DFT results

| Formula | Symmetry | System | Functional | EA [eV] |
|---|---|---|---|---|
| Fe2O2(TeO3) | P21/c, monoclinic | (10-1) surface plane, outermost layer O, subsurface O and Fe, from the bulk band edges | HSE06 | 4.07 |